{"formula": "Fe2NiAs", "sg": "No. 82", "case": "(110) facet, 12.9 Å slab", "xc": "PBEsol", "⟨dNN⟩ [Å]": 2.304, "slab thickness d between the centres of the outermost atoms [Å]": 11.14, "minimum distance between any two atoms [Å]": 2.244}
{"formula": "PtCu4", "case": "thin film exposing the (001) face, t ≈ 7 Å, outermost Cu atoms replaced with Fe", "xc": "PBEsol", "⟨dNN⟩ [Å]": 2.530, "thickness between the outermost atoms [Å]": 5.548, "substituent–host NN distance in the slab [Å]": 2.549}
{"formula": "perovskite ScVO3", "case": "(001) facet, 10.0 Å slab", "xc": "r²SCAN", "⟨dNN⟩ [Å]": 1.974, "slab thickness d between the centres of the outermost atoms [Å]": 9.114, "minimum distance between any two atoms [Å]": 1.873}
{"formula": "Mg4ZnGa", "case": "thin film exposing the (110) face, t ≈ 12 Å, outermost Ga atoms replaced with Si", "xc": "PBEsol", "⟨dNN⟩ [Å]": 2.805, "thickness between the outermost atoms [Å]": 9.265, "substituent–host NN distance in the slab [Å]": 2.781}
{"formula": "Rh2In2Sn", "sg": "No. 164", "case": "(10-10) facet, 11.5 Å slab", "xc": "r²SCAN", "⟨dNN⟩ [Å]": 2.682, "slab thickness d between the centres of the outermost atoms [Å]": 10.31, "minimum distance between any two atoms [Å]": 2.581}
{"formula": "MgPb2SnSe4", "sg": "No. 12", "case": "(010) facet, 6.3 Å slab", "xc": "r²SCAN", "⟨dNN⟩ [Å]": 2.725, "slab thickness d between the centres of the outermost atoms [Å]": 4.330, "minimum distance between any two atoms [Å]": 2.492}
{"formula": "Cr2Pd2C", "sg": "No. 166", "case": "(10-11) facet, 7.2 Å slab", "xc": "r²SCAN", "remark": "doubtful", "⟨dNN⟩ [Å]": 2.214, "slab thickness d between the centres of the outermost atoms [Å]": 6.449, "minimum distance between any two atoms [Å]": 1.925}
{"formula": "Zr3Al2", "sg": "No. 136", "case": "(100) facet, 3.8 Å slab", "xc": "r²SCAN", "⟨dNN⟩ [Å]": 2.835, "slab thickness d between the centres of the outermost atoms [Å]": 2.455, "minimum distance between any two atoms [Å]": 2.781}
{"formula": "Ti4Nb2Mo", "case": "thin film exposing the (001) face, approximately 12 Å in thickness, {11-20}-oriented in the parent hexagonal frame, chromium in place of the outermost niobium", "xc": "PBEsol", "⟨dNN⟩ [Å]": 2.476, "thickness between the outermost atoms [Å]": 10.05, "substituent–host NN distance in the slab [Å]": 2.319}
{"formula": "TaNb2W3", "sg": "P4/mmm", "case": "(110) surface, 4.5 Å film", "xc": "r²SCAN", "⟨dNN⟩ [Å]": 2.657, "slab thickness d between the centres of the outermost atoms [Å]": 2.344, "minimum distance between any two atoms [Å]": 2.653}
{"formula": "Al3B2As5", "sg": "No. 119", "case": "(100) facet, 7.4 Å slab", "xc": "r²SCAN", "⟨dNN⟩ [Å]": 2.241, "slab thickness d between the centres of the outermost atoms [Å]": 6.792, "minimum distance between any two atoms [Å]": 2.011}
{"formula": "PtN2", "case": "thin film exposing the (001) face, t ≈ 12 Å, outermost N atoms replaced with P", "xc": "PBEsol", "⟨dNN⟩ [Å]": 1.680, "thickness between the outermost atoms [Å]": 11.39, "substituent–host NN distance in the slab [Å]": 1.676}
{"formula": "TiRh5Zn2", "sg": "No. 139", "case": "(100) facet, 7.8 Å slab", "xc": "r²SCAN", "⟨dNN⟩ [Å]": 2.565, "slab thickness d between the centres of the outermost atoms [Å]": 6.212, "minimum distance between any two atoms [Å]": 2.514}
{"formula": "TaIrCo", "sg": "P63/mmc", "case": "(10-10) surface, 14.6 Å film", "xc": "r²SCAN", "⟨dNN⟩ [Å]": 2.450, "slab thickness d between the centres of the outermost atoms [Å]": 13.10, "minimum distance between any two atoms [Å]": 2.252}
{"formula": "La2YO3", "sg": "P-3m1", "case": "(10-10) surface, 12.1 Å film", "xc": "r²SCAN", "⟨dNN⟩ [Å]": 2.367, "slab thickness d between the centres of the outermost atoms [Å]": 11.20, "minimum distance between any two atoms [Å]": 2.172}
{"formula": "HfCoAl2", "case": "thin film exposing the (001) face, ≈13-Å-thick layer with the outermost Al substituted by Ga, indices in the ordered crystal's lattice basis", "xc": "PBEsol", "⟨dNN⟩ [Å]": 2.458, "thickness between the outermost atoms [Å]": 12.31, "substituent–host NN distance in the slab [Å]": 2.405}
{"formula": "GaAl4P4As", "sg": "Cm", "case": "(010) surface, 5.8 Å film", "xc": "HSE06", "⟨dNN⟩ [Å]": 2.345, "slab thickness d between the centres of the outermost atoms [Å]": 4.444, "minimum distance between any two atoms [Å]": 2.312}
{"formula": "Al5Si", "sg": "No. 189", "case": "(10-10) facet, 16.9 Å slab", "xc": "r²SCAN", "⟨dNN⟩ [Å]": 2.741, "slab thickness d between the centres of the outermost atoms [Å]": 15.22, "minimum distance between any two atoms [Å]": 2.694}
{"formula": "ScPt4Al3", "sg": "No. 166", "case": "(11-20) facet, 6.4 Å slab", "xc": "r²SCAN", "⟨dNN⟩ [Å]": 2.557, "slab thickness d between the centres of the outermost atoms [Å]": 4.620, "minimum distance between any two atoms [Å]": 2.487}
{"formula": "Ca2FeN2", "sg": "No. 12", "case": "(001) facet, 22.5 Å slab", "xc": "PBEsol", "remark": "not the ground state", "⟨dNN⟩ [Å]": 2.013, "slab thickness d between the centres of the outermost atoms [Å]": 21.17, "minimum distance between any two atoms [Å]": 1.737}
{"formula": "NbWTe4", "sg": "No. 8", "case": "two-dimensional (2D) nanosheet, 2L", "xc": "rev-vdW-DF2", "⟨dNN⟩ [Å]": 2.745, "thickness between the outermost atoms [Å]": 10.73, "average layer spacing d_avg [Å]": 6.896}
{"formula": "Cr3N2", "case": "thin film exposing the (0001) face, t ≈ 7 Å, outermost N atoms replaced with C", "xc": "PBEsol", "⟨dNN⟩ [Å]": 1.864, "thickness between the outermost atoms [Å]": 6.591, "substituent–host NN distance in the slab [Å]": 1.838}
{"formula": "YSc2N3", "sg": "No. 59", "case": "(100) facet, 6.5 Å slab", "xc": "r²SCAN", "⟨dNN⟩ [Å]": 2.080, "slab thickness d between the centres of the outermost atoms [Å]": 5.035, "minimum distance between any two atoms [Å]": 2.033}
{"formula": "Sc6Al2O", "sg": "No. 225", "case": "(111) facet, 15.2 Å slab", "xc": "r²SCAN", "⟨dNN⟩ [Å]": 2.392, "slab thickness d between the centres of the outermost atoms [Å]": 12.84, "minimum distance between any two atoms [Å]": 2.184}